Simulation summary

The (11-20) surface of ZnSnN2 (P-6m2) (7.3 Å film) was studied in PBE+D3, where its DOS near EF (about ±0.2 eV) equals 0.258 states/eV per atom. Within PBEsol, Rb2O6IBr (R3m) is found to have an elastic tensor component C33 of 29.18 GPa, an elastic tensor component C44 of 15.17 GPa, a highest Γ-point phonon frequency of the simulation cell of 777.4 cm⁻¹, a ΔH_mix relative to RbO₃Br (R3m) and RbO₃I (R3m) of 11.95 meV per atom, a Voigt-Reuss-Hill Poisson ratio ν_VRH of 0.223 and a longitudinal sound speed in the polycrystalline material of 3.061 km s⁻¹. Within r2SCAN0, monoclinic ScBiSb₂Se₃Te₃ (Pm, #6) is found to have a calculated band-gap energy of 1.96 eV. Within r2SCAN, tetragonal Hf₂ZrTiO₈ (I4̄2m, #121) is found to have a calculated largest spacing between adjacent energy levels near the Fermi level of 3.774 eV and a calculated HOMO-LUMO energy gap ΔEHL of 3.774 eV.